DFT results

Calculations on a Si atom (bonded to 2 H and 2 I) of intact adsorbed SiH2I2 on clean β-Si3N4(0001) surface (coverage 0.67 per nm²) with r2SCAN+rVV10 (remark: the surface is metastable, as it has a lower form; at best metastable, as a reacted form is lower) yield a distance from Si to its nearest bonded H neighbour of 1.47 angstrom, a largest bond length d(Si–H) of 1.48 angstrom, a distance from Si to its nearest bonded I neighbour of 2.49 angstrom, a largest bond length d(Si–I) of 2.51 angstrom and a z coordinate relative to the highest non-hydrogen atom of the slab without adsorbate of 2.9 angstrom.